DFT results

P substituting for Se (4-fold site) in Mo6BiSe8 (R-3) (1 in 16) was studied in PET-MAD-S 1.6 (machine-learned potential), where its substitution energy E_sub equals 0.34 eV.
Within MS-B86bl, Mn_{Al} in purple plague (AuAl₂) (site fraction 1/16) is found to have a substitution energy E_sub of 0.85 eV.
Mg_{In} in Ti₂In (Cmcm) (site fraction 1/12) was studied in optPBE-vdW (remark: doubtful: it includes the strain energy of another functional's geometry), where its substitution energy E_sub equals 0.83 eV.
Within LDA, Al_{Sn} in SnTe₂ (P6₃mc) (site fraction 1/8) (remark: doubtful: it includes the strain energy of another functional's geometry) is found to have a substitution energy E_sub of -0.60 eV.
As_{Si} in cubic inverse perovskite Ca₃SiO (site fraction 1/7) was studied in HSE06 (remark: doubtful: it includes the strain energy of another functional's geometry), where its substitution energy E_sub equals -1.01 eV.
Ga_{N} in AgBC₄N₄ (P4̄3m) (site fraction 1/16) was studied in MS1 (remark: doubtful: it includes the strain energy of another functional's geometry), where its substitution energy E_sub equals 3.67 eV.
Ge substituting for Sb (next to 4 Ga) in Ga3AlPSb3 (Amm2) (1 in 12) was studied in HSE06 (remark: doubtful: it includes the strain energy of another functional's geometry), where its substitution energy E_sub equals 0.85 eV.
Ag_{Mg} in Ba₂MgH₆ (Fm3̄m) (site fraction 1/8) was studied in r2SCAN, where its substitution energy E_sub equals 2.73 eV.
Within PBEsol, S_{Te} in Pt₂AuTe₃ (P3̄m1) (site fraction 1/18) is found to have a substitution energy E_sub of -0.04 eV.
Mo substituting for In in rock-salt InAs (Fm-3m) (1 in 16) was studied in r2SCAN (remark: doubtful), where its substitution energy E_sub equals 0.75 eV.
Ti_{Y} in Y₂C₃N₆ (R3̄c) (site fraction 1/8) was studied in r2SCAN (remark: doubtful: the run may have ended in a false, metastable or unconverged electronic or spin state), where its substitution energy E_sub equals 2.94 eV.
Within PBEsol, Sb_{Si} (6-fold site) in TiTaSi (P31m) (site fraction 1/9) is found to have a substitution energy E_sub of 2.07 eV.
Within PET-OMAD-S (machine-learned potential), Cl_{Br} (next to 3 Sc and 1 Y) in Y₂Sc₂BBr₅ (C2/m) (site fraction 1/15) is found to have a substitution energy E_sub of -0.39 eV.
Ni_{Fe} in RuFeIr₆ (P4/mmm) (site fraction 1/4) was studied in r2SCAN (remark: doubtful), where its substitution energy E_sub equals 0.36 eV.
Nb_{Ge} in L12 Ni₃Ge (Pm3̄m) (site fraction 1/8) was studied in PBEsol, where its substitution energy E_sub equals 0.24 eV.
Within r²SCAN+rVV10, C substituting for Si in Ni2SiO4 (Fd-3m) (1 in 4) is found to have a substitution energy E_sub of 7.02 eV.
P_{Sb} (next to 4 Al) in In₂Al₃As₃Sb₂ (Imm2) (site fraction 1/10) was studied in HSE06 (remark: doubtful: it includes the strain energy of another functional's geometry), where its substitution energy E_sub equals -0.73 eV.
Within r2SCAN, P_{N} in Y₅N (R3̄m) (site fraction 1/4) is found to have a substitution energy E_sub of 0.74 eV.
Within optPBE-vdW, B substituting for Zn in Ba2CuZnO4 (P4/mmm) (1 in 4) (remark: doubtful: it includes the strain energy of another functional's geometry) is found to have a substitution energy E_sub of -2.33 eV.
Within r²SCAN+rVV10, Au_{Pb} in PbO₂ (Pnma) (site fraction 1/8) is found to have a substitution energy E_sub of 3.76 eV.
Br_{Cl} in matlockite-type CaHCl (site fraction 1/16) was studied in LDA (remark: doubtful: it includes the strain energy of another functional's geometry), where its substitution energy E_sub equals 0.60 eV.
Lu substituting for Sc in ScRhCu4 (F-43m) (1 in 4) was studied in TM, where its substitution energy E_sub equals -0.03 eV.
Within r2SCAN, Na substituting for Sr in SrZnF5 (C2/c) (1 in 4) is found to have a substitution energy E_sub of 7.26 eV.
Si_{Sb} in Sr₂CdAsSb (Cmc2₁) (site fraction 1/6) was studied in r2SCAN (remark: doubtful), where its substitution energy E_sub equals 2.22 eV.
Within SevenNet-l3i5 (machine-learned potential), Co substituting for Al (11-fold site) in Fe5Al8 (I-43m) (1 in 16) is found to have a substitution energy E_sub of 0.14 eV.
Within PBEsol, Ge_{Al} (next to 6 Al, 2 Nb, 2 Ti and 2 W) in TiNbWAl₅ (P4/mmm) (site fraction 1/20) is found to have a substitution energy E_sub of 0.40 eV.
Zn substituting for Ge in Zr3PdAl3Ge2 (P31m) (1 in 6) was studied in r2SCAN, where its substitution energy E_sub equals 0.37 eV.
Ag_{Hg} (next to 4 Te) in ordered HgS₀.₂₅Te₀.₇₅ (P4̄m2) (site fraction 1/16) was studied in PET-OMat-S (machine-learned potential), where its substitution energy E_sub equals 0.24 eV.
Sb_{W} (site 3 of 3) in V₂W₃C₂N₃ (P3m1) (site fraction 1/12) was studied in r²SCAN+SOC (remark: doubtful: it includes the strain energy of another functional's geometry), where its substitution energy E_sub equals 6.16 eV.
P_{O} (site 4 of 4) in SnAl₄O₇ (Pmn2₁) (site fraction 1/28) was studied in PBEsol, where its substitution energy E_sub equals 7.07 eV.
Within r²SCAN+SOC, Lu substituting for Bi (3-fold site) in pilsenite (Bi4Te3) (R-3m) (1 in 16) (remark: doubtful: it includes the strain energy of another functional's geometry) is found to have a substitution energy E_sub of -1.08 eV.
Sn_{Ag} in chalcopyrite AgAlTe₂ (site fraction 1/8) was studied in TM (remark: doubtful: it includes the strain energy of another functional's geometry), where its substitution energy E_sub equals 1.92 eV.